First-principles data

MoO2Cl2 adsorbed on a full inhibitor layer of acetylacetone (enol) (bound by Hacac → C5H7O2* + ½ H2; 3.3 per nm²) on Mo(110) (clean surface) (1.54 nm² cell, gas at 10 Pa) was studied in transition-state theory on rev-vdW-DF2//r²SCAN+rVV10 (remark: not checked against measurements; the adsorbed precursor is ionized, so this holds only at about one per cell; with estimated vibrations), where its log₁₀ of the equilibrium fractional surface coverage of the undissociated molecule at 400 °C, reactions excluded equals -8.4.